[G₀W₀@r2SCAN] Cu3In2 in P-3m1: G0W0 quasiparticle lifetime of electrons 2 eV above the Fermi level = 15.7 fs, G0W0 electron inelastic scattering length at 2 eV = 18.3 nm, G0W0 electron inelastic scattering length at 5 eV = 4.6 nm, G0W0 hole lifetime at 2 eV = 18.1 fs, inelastic scattering length of holes at 2 eV in the G0W0 approximation = 3.2 nm
[r2SCAN+DMFT at 600 K with a fixed double counting, paramagnetic, with an assumed rate for phonons] Fe4Ni3 in P-1: ρ_DMFT(600 K) = 76 micro-ohm cm, thermopower at 600 K from DMFT = -0.2 μV K⁻¹
[r2SCAN meta-GGA] CSb2Sc4 in I4/mmm: ωp,mid/ωp,max (principal values) = 1, α_sol (flat surface) = 57 %, daylight transmittance at a film thickness of 10 nm = 43 %, −ε1/ε2 at 633 nm = 0.00, 633 nm reflectivity = 33 %, reflectance difference between polarizations at 633 nm = 5 points
[r2SCAN meta-GGA] TmSbO4 in P-1: incompressibility = 166 GPa
[r2SCAN+U] CuMn2O6 in P-31m: magnetic moment per atom = 0.3 μB per atom
[r2SCAN+rVV10] Bi2Ni3Se2 in C2/m: mass density = 9.33 g cm⁻³, E_compound − E_competing phases = -10 meV atom⁻¹, cohesive energy per atom = 3.83 eV atom⁻¹, total DOS at the Fermi energy = 0.31 per eV per atom; vs experimental value: density 9.21 g/cm³ (Bi2Ni3S2 type (parkerite), single crystal, X-ray density, X-ray diffraction)
[AMSET without the carriers' screening of phonons (r2SCAN's bands fitted to HSE06's, with spin-orbit coupling)] Ag2ZnSiTe4 in I-4: fraction of hole scattering due to polar phonons in the pure crystal at 600 K = 92 %, thermoelectric power factor (PF) anisotropy ratio, best/worst axis, with hole doping optimized for the best axis (AMSET, T = 600 K) = 1.2, (S²σ)_max for hole doping along the highest-PF axis (AMSET, T = 600 K) = 18.2 μW/(cm K²), p-type conductivity at p = 10¹⁹ cm⁻³ and 600 K (AMSET) = 55 S/cm, AMSET-calculated mobility at 600 K for a hole concentration of 10¹⁹ cm⁻³ = 34 cm² V⁻¹ s⁻¹
[an independent-particle absorption spectrum (r2SCAN, shifted to HSE06's gap)] Ca3Ga2O12Si3 garnet: static birefringence Δn (IPA) = 0.000, spread in the absorption edge across light polarizations = 0.00 eV, long-wavelength refractive index (IPA) = 1.75, high-frequency dielectric constant ε∞ in the independent-particle approximation = 3.05, linear absorption coefficient at a wavelength of 589 nm = 0.00 per μm, refractive-index anisotropy Δn at 589 nm (when below the direct energy gap) = 0.000; vs experimental value: refractive index 1.771 (at 589 nm)
[r2SCAN+D4] 1T-HfS2 in P-3m1: magnetic moment per atom = 0.0 μB per atom
[r2SCAN+rVV10] Cl3INb in Immm, (011) facet: E_surf = 0.1 J m-2
[HSEsol] ZnAlPSe in R3m: total (electronic + ionic) dielectric constant = 9
[r2SCAN, with independent particles] IrPr2RuSi2 in P-4m2: Im(ñ) of the film at 365 nm = 2.15, film refractive index at 365 nm = 2.58
[Boltzmann equation in the hybrid HSE06] ZnAlSbTe in R3m: off-diagonal fraction κOD/κL at room temperature from phonon Boltzmann transport at the HSE06 level = 0.26 %, lattice thermal conductivity anisotropy ratio κ_max/κ_min at room temperature (BTE, HSE06) = 1.13, κL along the lowest-κ direction at room temperature (HSE06, BTE) = 14.23 W m-1 K-1, mode-averaged relative phonon linewidth ⟨Γ/ω⟩ (HSE06 + BTE, 300 K) = 0.62 %, directionally averaged HSE06 κL at room temperature = 15.44 W m-1 K-1
[r2SCAN meta-GGA] Cu2MgS2Se2Si in C2, (11-1) facet: E_surf = 0.5 J m-2
[GGA-PBEsol] PrSbTe in P4/nmm (remark: 4f moments left out): magnetic moment per atom = 0.0 μB per atom
[r2SCAN meta-GGA] NSiZr3 in Cmcm, wavelength: 633, thickness: 10: colour coordinate b* = 1, C* = 1, α_sol (flat surface) = 47 %, daylight transmittance at a film thickness of 10 nm = 29 %, spectral width of the hyperbolic region = 0.00 eV, reflectance difference between polarizations at 633 nm = 2 points
[r2SCAN meta-GGA] LiSrTl4 in Cmcm: current spin polarization P (majority minus minority) = 0.00 %, ωp,min over all directions = 3.80 eV, maximum plasma frequency over all directions = 5.31 eV, resistivity–mean free path product = 18.9 10⁻¹⁶ Ω m², best-axis ρλ product = 15.0 10⁻¹⁶ Ω m², (ρλ)_max (worst axis) = 24.4 10⁻¹⁶ Ω m²
[r2SCAN+rVV10] Zn2TeSe in P-4m2: incompressibility = 59 GPa
[HSEsol] Cu2O2Sr in I41/amd: magnetic moment per atom = 0.0 μB per atom
[r2SCAN meta-GGA] Nb4ReTa4 in I4/mmm: volume per atom = 18 Å³/atom
[r2SCAN meta-GGA] Ga2La4Sn5 in C2/m: incompressibility = 48 GPa
[HSE06 hybrid DFT] ordered BiSbTe1.5Se1.5 in R3m: calculated minimum vertical gap between the valence and conduction bands = 0.54 eV
[r2SCAN meta-GGA] AgAuCd2 in Fm-3m: shear modulus μ = 18 GPa, modulus of elasticity = 50 GPa
[HSE06 with spin-orbit coupling] Ga2GeTe in I-42d: HSE06 direct–fundamental gap difference including SOC = 0.00 eV, HSE06 band gap reduction due to spin-orbit coupling = 0.19 eV